Calculated properties

According to mBEEF, Co3PdPt in Imm2 has a net magnetization of 1.27 Bohr magnetons per atom.
At the PBEsol level, NiLaO6Br in P312 (lattice parameters set to LaNiO6I values) shows a net magnetization of 0.22 Bohr magnetons per atom.
At the B3PW91 level, NdLa3Te4Cl4 in Fmm2 shows a net magnetization of 0.25 Bohr magnetons per atom.
According to mBEEF, PtFeCa2O6 in R-3 has a net magnetization of 0.40 Bohr magnetons per atom.
At the HSE06 level, VO2 in Pbcn shows a net magnetization of 0.33 Bohr magnetons per atom.
At the HSE06 level, CuNpTe2 in P2_1/c shows a net magnetization of 1.00 Bohr magnetons per atom.
At the HSE06 level, monoclinic NbFeO4 in P2/c (-1% (001) biaxial strain) shows a net magnetization of 0.83 Bohr magnetons per atom.
According to HSE06, BiNiF5 in C2/c (uudd state) has a net magnetization of 0.00 Bohr magnetons per atom.
According to LDA+U, ZnCo2Lu3 in P4/mmm (lattice parameters set to Y3Co2Zn values) has a net magnetization of 0.00 Bohr magnetons per atom.
According to PBEsol+SOC, Ga6Zn6Mn in C2/m has a net magnetization of 0.19 Bohr magnetons per atom.
At the PBEsol level, MnLi2Cl4 in I-42m (+1.6% (001) biaxial strain) shows a net magnetization of 0.71 Bohr magnetons per atom.
At the PBEsol level, FeMn in Cmme shows a net magnetization of 1.42 Bohr magnetons per atom.